Calculated properties

LAK on r2SCAN geometries run on low-density a-InGaZnO4 model with ρ = 5.24 g·cm⁻³, Zn atom (bonded to 4 O; 3.32 Å from the defect) at an O vacancy holding one H (charge +1; as H on metal; the missing O was bonded to 2 Ga and 2 Zn; nearest metals Ga at 1.8 Å, Ga at 1.9 Å, Zn at 2.6 Å, Zn at 3.3 Å and Zn at 3.6 Å) (remark: such values missed their lab check; a learned potential made the glass; the sign means little, as η is near 1) finished: ⁶⁷Zn NQCC (C_Q) = 39.0 MHz